Calculated properties

## inward diffusion of H at the Si/Ti-terminated C54-TiSi2(131) surface, axes a < b < c, the most weakly bound atom of an adsorbed layer of 9.5 H atoms/nm² (7 per cell), with the others left on the surface, from its most stable site up to 2.15 Å deep to that 2.15 to 4.3 Å deep, no tunneling
r²SCAN+rVV10 + harmonic transition-state theory on rescaled rev-vdW-DF2 geometries and vibrations results
remark: not checked against measurements
log10 of the rate constant in s⁻¹ (200 °C): 7.2
log10 of the rate constant in s⁻¹ (300 °C): 8.2
log10 of the rate constant in s⁻¹ (400 °C): 8.9

## HfAl2O5 (amorphous), reaction Hf-O + H2 → Hf-H + H-O of one molecule with one Hf-O bond, 2.07 Å bond (low-product choice), Hf attacked with 7 O neighbours, leaving O with 2 Al and 1 Hf neighbours at 103° and 104° to the bond
transition-state theory on r²SCAN+rVV10 results
remark: not checked against measurements; a learned potential made the glass; may be several orders of magnitude too high; the search is unsure in glasses with a metal; rough, as the saddle's unstable mode wasn't resolved; the attacked bond doesn't fully break; a higher saddle may lie on the way; no tunnelling or back reaction
log10 of the rate constant in s⁻¹ (once the molecule is beside the bond, 25 °C): -6.0
log10 of the rate per bond in s⁻¹ (in equilibrium with the gas at 1 bar, 25 °C): -22.7

## C diffusion toward the bulk at the Ti(0001) surface, 1.9 C/nm², most stable site at depth ≤ 2.15 Å → most stable site at 2.15–4.3 Å depth
BEEF-vdW + harmonic transition-state theory on rescaled rev-vdW-DF2 geometries and vibrations results
remark: the same calculation in rev-vdW-DF2 missed its lab check; magnetic, but relaxed without spin; a whole plane shifted sideways, so it may depend on the slab's size
log10 of the rate constant in s⁻¹ (200 °C): -0.6
log10 of the rate constant in s⁻¹ (300 °C): 1.8
log10 of the rate constant in s⁻¹ (400 °C): 3.5

## borosilicate glass with an atomic ratio B:Si = 4:15 (modeled as Si30B8O72), reaction B-O + HCl → B-Cl + H-O of one molecule with one B-O bond, at one 1.36 Å bond chosen for a low-energy saddle point, where the B under attack has 3 O neighbours and the leaving O has 1 B and 1 Si, its other bond lying at 138° to this one
transition-state theory on r²SCAN+rVV10 results
remark: not checked against measurements; the glass is a bond-switching model; may be several orders of magnitude too high; the attacked bond doesn't fully break; no tunnelling or back reaction
log10 of the rate constant in s⁻¹ (once the molecule is beside the bond, 25 °C): -3.6
log10 of the rate per bond in s⁻¹ (in equilibrium with the gas at 1 bar, 25 °C): -3.8

## inward diffusion of B at the stepped Rh(211) surface, 1.4 B atoms/nm², from its most stable site on the surface to that up to 2.15 Å deep
rev-vdW-DF2 + harmonic transition-state theory results
remark: not checked against measurements
log10 of the rate constant in s⁻¹ (200 °C): 1.5
log10 of the rate constant in s⁻¹ (300 °C): 3.5
log10 of the rate constant in s⁻¹ (400 °C): 4.9

## H diffusion toward the bulk at the Ru(10-11) surface, H coverage 1.5 atoms/nm², from the most stable surface site to the most stable subsurface site up to 2.15 Å deep, tunneling neglected
rev-vdW-DF2 + harmonic transition-state theory results
remark: this method missed its lab check
log10 of the rate constant in s⁻¹ (200 °C): -4.4
log10 of the rate constant in s⁻¹ (300 °C): -1.4
log10 of the rate constant in s⁻¹ (400 °C): 0.8

## oxygen ingress at the Al/Ru-terminated (110) face of RuAl, initial state: most stable surface site, final state: most stable subsurface site down to 2.15 Å, moving atom: the most weakly adsorbed of 8 O per cell (10.5 nm⁻²), others remain adsorbed
r²SCAN+rVV10 + harmonic transition-state theory on rescaled rev-vdW-DF2 geometries and vibrations results
remark: not checked against measurements; the slab may have a lower magnetic state; the saddle leads to a state with another adatom moved
log10 of the rate constant in s⁻¹ (200 °C): -1.5
log10 of the rate constant in s⁻¹ (300 °C): 1.0
log10 of the rate constant in s⁻¹ (400 °C): 2.8

## inward diffusion of N at the Si/Ti-terminated TiSi(210) surface, axes b < c < a, the most weakly bound atom of an adsorbed layer of 5.1 N atoms/nm² (5 per cell), with the others left on the surface, from its most stable site on the surface to that up to 2.15 Å deep
RPBE + harmonic transition-state theory on rescaled rev-vdW-DF2 geometries and vibrations results
remark: not checked against measurements
log10 of the rate constant in s⁻¹ (200 °C): 0.7
log10 of the rate constant in s⁻¹ (300 °C): 2.8
log10 of the rate constant in s⁻¹ (400 °C): 4.3